GeH4 on the clean, siloxane-closed (0001) surface of α-quartz SiO2 (adsorbed as the whole molecule, 0.70 per square nanometre) was studied in r2SCAN+rVV10 (remark: not checked against measurements), where its adsorbate binding energy Eb (more negative = stronger binding) equals -0.17 eV. The reaction Si-H + H2 → Si-H + H2 of one molecule with one Si-H bond in a-SiN:H with 20 at.% H (Si44N62H26 model) (one representative scissile bond of 1.47 Å, first coordination shells: 1 H and 3 N around the attacked Si, 1 Si around the leaving H) was studied in PBE0-D3(BJ) on r2SCAN+rVV10 geometries (remark: not checked against measurements; the glass is a bond-switching model), where its relative energy ΔE of the reactant complex (free gas + empty glass = 0) equals -0.09 eV. rearranged fluorinated wurtzite ZnO(10-10) with surface F, after HF adsorption to a coverage of 4.5 nm⁻² (in-plane supercell area: 1.34 nm2) was studied in HSE06//r2SCAN+rVV10 (remark: a rebuilt layer, which a real surface needn't reach), where its vacuum potential energy step change from the unmodified surface, relative to the deep-slab potential equals -0.53 eV. Al(CH3)2I* → Al(CH3)2* + I* on Mo(110) was studied in r2SCAN+rVV10//rev-vdW-DF2 (remark: the same calculation in rev-vdW-DF2 missed its lab check; the path may rise further; only an estimate, as no saddle converged; a reactant or product has no intact minimum), where its transition-state level on the energy profile, with the gas-phase reactant as zero equals -0.95 eV. Within LDA, layered hexagonal (held flat) GaN (clamped to the wurtzite phase's (0001) plane at +3% biaxial strain) (remark: not checked against measurements) is found to have a cell length a of 3.247 angstrom and a lattice constant c of 4.749 angstrom. Within r2SCAN+rVV10, the etch step (*Ge)GeH3 + H(g) → *Ge• + GeH4(g) (H• breaking the last Ge-Ge back bond; once the site has reacted with 2 H2) on H-terminated Ge(100)-(2×1) (one H per dimer atom) (lateral cell size: 1.28 nm²) (remark: its k-points omit Γ, so the gap may be too wide; may include the relief of strain in an etched pit) is found to have a computed gap between the highest occupied and lowest unoccupied levels of the thin slab, surface states included, after the step and loss of any gaseous product of 0.48 eV. Within r2SCAN+rVV10, pseudomorphic Ru/Ir(111) is found to have a misfit strain εm of the film, referenced to its own hcp (0001) (tensile positive) of 0.5 %. Within RPBE, Ru in the symmetric tilt Σ3(112)/[1-10] GB of fcc Cu (solute coverage of one atom per 0.63 nm²) (remark: the same calculation in r2SCAN missed its lab check) is found to have a solute binding energy at the most stable site relative to a substitutional site in bulk Cu, negative if bound of -0.03 eV. a free-standing (112) slab of tetragonal (P42/nmc) Hf0.5Zr0.5O2 with 8 cation layers (uncapped, strained +1.5% along both in-plane axes, Hf and Zr each occupying every other cation plane, face indexed on a 3.6 × 3.6 × 5.2 Å lattice) was studied in HSE06 on r2SCAN+rVV10 geometries (remark: this method missed its lab check; it may have no barrier to the lower form; only metastable; the k-mesh can miss a band edge), where its IE from the bulk valence band edge (two-face mean) equals 7.83 eV. a near-interface C dangling bond backed by three Si, SiO2 on the polar faces of 4H-SiC, model 2 (0.8 Å into the 4H-SiC from interface 2, the C face, (000-1), of 4H-SiC against SiO2, total charge 0, reaction: C• + H2 → C-H + H) was studied in HISS (remark: one path at one site in one model; the same calculation in HSE06 missed its lab check), where its relative energy of the initial state (zero: separated neutral dangling bond and H2 gas molecule) equals -0.01 eV, its apparent activation energy relative to the separated neutral dangling bond and gas-phase H2 equals 0.94 eV, its energy of the final state with respect to the neutral dangling bond plus free H2 equals 0.12 eV and its reaction energy at infinite separation of reactants and products equals 0.12 eV. Within r2SCAN+rVV10, a 6-atom Sn cluster on bare α-Al2O3(0001) (lowest form found, unreacted with the surface) (remark: this method missed its lab check) is found to have an energy released per atom when isolated adatoms aggregate into the cluster (positive if exothermic) of 1.20 eV, a detachment energy of one atom to an isolated adatom of 1.70 eV, a mean adsorption energy per atom relative to free atoms (positive = exothermic) of 3.12 eV, an energy to split into supported clusters of 4 and 2 atoms of 1.75 eV and an energy to split into supported clusters of 3 and 3 atoms of 1.36 eV. Within transition-state theory on rev-vdW-DF2//r2SCAN+rVV10, the reaction iPrOH → OiPr* + H* (by O-H scission, with the H going to the surface's N; iPrOH = isopropanol) on bare TiN(100) surface (cell footprint 1.16 nm², gas pressure set to 10 Pa) (remark: this method missed its lab check on sticking probabilities; its electronic state is in doubt) is found to have an activation energy of the reaction from the adsorbed state, from the local Arrhenius slope at 250 °C of 0.23 eV, a log10 of the forward rate constant from the adsorbed state (s⁻¹) at 250 °C of 10.5, a decadic logarithm of the reverse reaction rate constant, k in s⁻¹, at 250 °C of 11.3 and a log10 of the forward rate per site in s⁻¹ at 250 °C, ignoring the reverse reaction of 4.4.